Calculated properties

α-cristobalite SiO2(101) with 4.9 single silanols per nm², Cl atom (bonded to 2 Al) of intact adsorbed Al2Cl6, coverage 0.61 per nm² by HSE06 ΔSCF on r2SCAN+rVV10 geometries (remark: its lab check passed, but had no case like this; partly dissociated, with a bond stretched by over 18%; at best metastable, as a reacted form is lower) → binding energy E_b of the chlorine 2p3/2 level with respect to the vacuum level of the surface without adsorbates (calibrated to one measured line) 206.17 eV
hydroxylated α-Al2O3(0001) (15.3 bridging OH/nm²), Cl atom (in Cl3Ti; bonded to Ti; accepting an H bond from O; Cl-Ti 2.27 Å; one of 2 alike) of the adsorbed product of the step O-H* + TiCl4 → O-TiCl3* + HCl, adsorbed at an areal density of 0.73/nm² by HSE06 ΔSCF on r2SCAN+rVV10 geometries (remark: its lab check passed, but had no case like this; the product may have lower forms) → binding energy E_b of the chlorine 2p3/2 level with respect to the vacuum level of the surface without adsorbates (calibrated to one measured line) 202.64 eV
bare (0001)-oriented ruthenium surface, Cl atom (bonded to Al, and to Ru of the surface; one of 2 alike) of intact adsorbed AlCl3, adsorbed at an areal density of 0.99/nm² by RPBE ΔSCF on r2SCAN+rVV10 geometries (remark: its lab check passed, but had no case like this; at best metastable, as a reacted form is lower) → binding energy E_b of the chlorine 2p3/2 level with respect to the Fermi energy after calibration to one experimental line 198.65 eV
O-covered Ir(111) (0.25 ML, fcc sites, 2×2), Cl atom (bonded to Al; one of 2 alike) of intact adsorbed AlCl3, adsorbed at an areal density of 0.98/nm² by PBEsol ΔSCF on r2SCAN+rVV10 geometries (remark: its lab check passed, but had no case like this) → binding energy E_b of the chlorine 2p3/2 level with respect to the Fermi energy after calibration to one experimental line 198.30 eV
(NH2 + H)/Si(100)-(2×1) (one pair per dimer, all NH2 on one side of the row), Cl atom (no bond to the surface; accepting 2 H bonds from N) of reacted Cl2 (split into Cl (on Si) and Cl (with no bond to the surface)), adsorbed at an areal density of 0.85/nm² by PBEsol ΔSCF on r2SCAN+rVV10 geometries (remark: other products may be lower) → binding energy E_b of the chlorine 2p3/2 level with respect to the vacuum level of the surface without adsorbates (calibrated to one measured line) 201.08 eV
clean (110) surface of RuAl, Cl atom (bonded to Ti, and to Ru of the surface; one of 4 alike) of intact adsorbed TiCl4, adsorbed at an areal density of 1.00/nm² by r2SCAN ΔSCF on r2SCAN+rVV10 geometries (remark: its lab check passed, but had no case like this; partly dissociated, with a bond stretched by over 18%; at best metastable, as a reacted form is lower) → binding energy E_b of the chlorine 2p3/2 level with respect to the Fermi energy after calibration to one experimental line 198.47 eV